Calculated properties

r2SCAN gives Ga$_4$Cu$_4$Sc$_3$ (Immm, no. 71) a mean atomic volume of 16.0 Å^3/atom.
HSE06 predicts that Zn2SnGeN4 (Pmn21) has a calculated band gap of 1.92 eV.
r2SCAN gives Ta$_5$HfHo$_6$N$_{12}$ (P$\bar{6}$2m, no. 189) (remark: 4f moments left out) a net spin moment of 0.00 μB/atom.
r2SCAN gives a (101)-oriented surface of Ru$_5$CoSc$_6$ (Immm, no. 71) a surface energy per unit area of 2.09 J/m^2.
r2SCAN gives Mn2CuAl3 (Cmmm) a bulk elastic modulus of 110 GPa.
evGW0 from r2SCAN gives S4N2 (P42nm) a minimum direct band gap (evGW0) of 3.41 eV.
r2SCAN+rVV10 predicts that a (100)-oriented surface of RuSe$_2$ (Pa$\bar{3}$, no. 205) has a surface energy per unit area of 1.32 J/m^2.
HSE06 gives calcite-type VBO$_3$ a HSE06 bulk modulus of 207 GPa, a modulus of rigidity from HSE06 of 102 GPa and a Young's modulus calculated with HSE06 of 262 GPa.